DFT results

With r²SCAN, we obtain for the neutral Va_Ga defect in GaAlBi2 [#160] (28-atom cell, from the pure elements) a formation enthalpy of 1.6 eV.
Calculations on a neutral Pd vacancy (site 2 of 4) in Pd3Bi [Pmma] (32-atom cell, Bi-rich) with MACE-MPA-0 (machine-learned potential) yield a formation enthalpy of 0.2 eV.
With r2SCAN+SOC, we obtain for the neutral Ca_Ti defect in CaTi2Ir2 [#139] (25-atom cell, from the pure elements) (remark: doubtful: it includes the strain energy of another functional's geometry) a formation enthalpy of 2.1 eV.
Calculations on the neutral Va_Au defect in Au [#166] (27-atom cell, from the pure elements) with SOGGA (remark: doubtful: it includes the strain energy of another functional's geometry) yield a formation enthalpy of 0.9 eV. Measurements on Au (fcc, Fm-3m) find a vacancy formation energy of 0.98 eV.
Calculations on the neutral Fe_Co defect (next to 4 Fe, 5 Ni and 3 Pt) in Fe3Co2Pt3Ni4 [#6] (24-atom cell, from the pure elements) with r²SCAN (remark: doubtful: it includes the strain energy of another functional's geometry) yield a formation enthalpy of 0.0 eV.
With r²SCAN, we obtain for a neutral Cr vacancy in MoCrC [P3m1] (27-atom cell, from the pure elements) a formation enthalpy of 2.3 eV.
Calculations on the neutral Li_i defect in Li2SnI4 [#2] (35-atom cell, from the pure elements) with SevenNet-0+D3(BJ) (machine-learned potential) yield a formation enthalpy of -1.7 eV.
With r2SCAN+SOC, we obtain for the neutral Va_As defect in InGa2N2As [#44] (30-atom cell, from the pure elements) (remark: doubtful: it includes the strain energy of another functional's geometry) a formation enthalpy of -1.1 eV.